Computed values

CuSeO4 (space group Pnma) (at T = 300 K) was studied in r²SCAN, where its frequency ω at which the normalized cumulative κ_L reaches 50% equals 60 cm⁻¹ and its frequency ω at which the normalized cumulative κ_L reaches 90% equals 203 cm⁻¹.

Within r²SCAN, LuPrO3 perovskite (at T = 300 K) is found to have a frequency ω at which the normalized cumulative κ_L reaches 50% of 48 cm⁻¹ and a frequency ω at which the normalized cumulative κ_L reaches 90% of 222 cm⁻¹.

Within r²SCAN, MnSr3N3 (space group Cmcm) (at T = 300 K) is found to have a frequency ω at which the normalized cumulative κ_L reaches 50% of 50 cm⁻¹ and a frequency ω at which the normalized cumulative κ_L reaches 90% of 150 cm⁻¹.

Within r2SCAN+rVV10, USr2Cs3Te6 (space group C2/m) (at T = 300 K) is found to have a frequency ω at which the normalized cumulative κ_L reaches 50% of 27 cm⁻¹ and a frequency ω at which the normalized cumulative κ_L reaches 90% of 68 cm⁻¹.

Bi2SrO6 (space group P63/mcm) (at T = 600 K) was studied in r²SCAN, where its frequency ω at which the normalized cumulative κ_L reaches 50% equals 47 cm⁻¹ and its frequency ω at which the normalized cumulative κ_L reaches 90% equals 187 cm⁻¹.

Within r²SCAN, ilmenite-type ZnSiO3 (space group R-3) (at 300 K) is found to have a frequency ω at which the normalized cumulative κ_L reaches 50% of 82 cm⁻¹ and a frequency ω at which the normalized cumulative κ_L reaches 90% of 354 cm⁻¹.

OsBa2H6 (space group Fm-3m) (at T = 300 K) was studied in r²SCAN, where its frequency ω at which the normalized cumulative κ_L reaches 50% equals 57 cm⁻¹ and its frequency ω at which the normalized cumulative κ_L reaches 90% equals 102 cm⁻¹.

Ca2MgO3 (space group P-3m1) (at 300 K) was studied in r²SCAN, where its frequency ω at which the normalized cumulative κ_L reaches 50% equals 160 cm⁻¹ and its frequency ω at which the normalized cumulative κ_L reaches 90% equals 293 cm⁻¹.